DFT results

## antimony(III) telluride, antimony recoil atom, tetradymite-type (R-3m), 6-fold Te coordination of the PKA, 140 atoms, 0 K, r2SCAN+rVV10 lattice constants, PKA direction [-0.49 -0.51 1 -0.26] in four-index hexagonal notation, 24° from the nearest PKA→neighbour bond vector, passing 1.3 Å from the Te atom 2.9 Å along its path
r2SCAN molecular dynamics results
maximum kinetic energy of any atom other than the PKA at a recoil energy of 6.91 eV: 2.8 eV
maximum kinetic energy of any atom other than the PKA at a recoil energy of 9.95 eV: 4.2 eV
maximum kinetic energy of any atom other than the PKA at a recoil energy of 11.9 eV: 5.1 eV
maximum kinetic energy of any atom other than the PKA at a recoil energy of 13.1 eV: 5.6 eV
maximum kinetic energy of any atom other than the PKA at a recoil energy of 14.3 eV: 6.1 eV

## IGZO, oxygen recoil atom, layered, ordered Ga/Zn sites, lattice constants b < a < c, 1 Ga + 3 In neighbours, 182 atoms, T = 0 K, PKA direction [-0.05 1 0.05], 39° from the nearest bond direction, impact parameter 0.5 Å on the O atom 3.3 Å along the path
r2SCAN molecular dynamics results
maximum kinetic energy of any atom other than the PKA at a recoil energy of 11.9 eV: 0.7 eV
maximum kinetic energy of any atom other than the PKA at a recoil energy of 14.3 eV: 0.8 eV
maximum kinetic energy of any atom other than the PKA at a recoil energy of 17.2 eV: 1.9 eV

## WS2, recoiling W atom, 2H polytype, bonded to 6 S, 150-atom cell at 0 K, at r2SCAN+rVV10's lattice, kicked along [-1 0.5 0.5 0.29], 24° from pointing at a bonded neighbour, on a line that passes 1.0 Å from the S atom 2.2 Å ahead
r2SCAN molecular dynamics results
maximum kinetic energy of any atom other than the PKA at a recoil energy of 6.91 eV: 1.4 eV
maximum kinetic energy of any atom other than the PKA at a recoil energy of 11.9 eV: 2.6 eV
maximum kinetic energy of any atom other than the PKA at a recoil energy of 14.3 eV: 3.2 eV
maximum kinetic energy of any atom other than the PKA at a recoil energy of 17.2 eV: 3.9 eV
maximum kinetic energy of any atom other than the PKA at a recoil energy of 18.8 eV: 4.3 eV
maximum kinetic energy of any atom other than the PKA at a recoil energy of 20.6 eV: 4.8 eV

## silicon carbide in P63mc, silicon recoil atom, 4H polytype, one of its inequivalent sites, bonded to 4 C, 192-atom supercell, 0 K, PKA direction about 3° from [11-20] and 37° from pointing at a bonded neighbour, trajectory 0.2 Å off the Si atom 3.1 Å ahead
r2SCAN molecular dynamics results
maximum kinetic energy of any atom other than the PKA at a recoil energy of 35.7 eV: 8.4 eV
maximum kinetic energy of any atom other than the PKA at a recoil energy of 42.8 eV: 11.5 eV
maximum kinetic energy of any atom other than the PKA at a recoil energy of 51.4 eV: 15.5 eV
maximum kinetic energy of any atom other than the PKA at a recoil energy of 56.3 eV: 18.2 eV
maximum kinetic energy of any atom other than the PKA at a recoil energy of 61.6 eV: 20.9 eV

## molybdenum disulphide, sulfur recoil atom, 2H phase, CN = 3 (Mo), 150-atom supercell, T = 0 K, r2SCAN+rVV10 lattice parameters, v₀ ∥ [0.8 -1 0.2 -0.14], 60° from a bond axis, miss distance 1.4 Å to the S atom 2.8 Å ahead
r2SCAN molecular dynamics results
maximum kinetic energy of any atom other than the PKA at a recoil energy of 6.91 eV: 1.2 eV
maximum kinetic energy of any atom other than the PKA at a recoil energy of 8.29 eV: 0.9 eV
maximum kinetic energy of any atom other than the PKA at a recoil energy of 9.95 eV: 0.6 eV
maximum kinetic energy of any atom other than the PKA at a recoil energy of 11.9 eV: 1.1 eV
maximum kinetic energy of any atom other than the PKA at a recoil energy of 13.1 eV: 0.7 eV
maximum kinetic energy of any atom other than the PKA at a recoil energy of 14.3 eV: 1.0 eV

## hafnia, hafnium recoil atom, P2₁/c baddeleyite, a < b < c, β = 99°, CN = 7 (O), 192-atom box at 0 K, primary knock-on aimed ~3° off the line of a bond, away from its partner atom, 16° from any bond direction, 68° from c, straight-line track 0.6 Å from the O atom lying 2.1 Å ahead
r2SCAN molecular dynamics results
maximum kinetic energy of any atom other than the PKA at a recoil energy of 11.9 eV: 1.2 eV
maximum kinetic energy of any atom other than the PKA at a recoil energy of 17.2 eV: 1.9 eV
maximum kinetic energy of any atom other than the PKA at a recoil energy of 20.6 eV: 2.3 eV
maximum kinetic energy of any atom other than the PKA at a recoil energy of 24.8 eV: 2.9 eV
maximum kinetic energy of any atom other than the PKA at a recoil energy of 29.7 eV: 3.7 eV
maximum kinetic energy of any atom other than the PKA at a recoil energy of 35.7 eV: 4.7 eV

## gallium(III) nitride in P63mc, nitrogen recoil atom, wurtzite phase, primary knock-on atom with 4 Ga nearest neighbors, 192-atom simulation cell, T = 0 K, initial velocity along [-1 0.57 0.43 0.55], 33° from the vector to a nearest neighbor, aimed 1.1 Å wide of the Ga atom 1.6 Å ahead
r2SCAN molecular dynamics results
maximum kinetic energy of any atom other than the PKA at a recoil energy of 11.9 eV: 1.7 eV
maximum kinetic energy of any atom other than the PKA at a recoil energy of 14.3 eV: 1.9 eV
maximum kinetic energy of any atom other than the PKA at a recoil energy of 15.7 eV: 2.1 eV
maximum kinetic energy of any atom other than the PKA at a recoil energy of 17.2 eV: 2.2 eV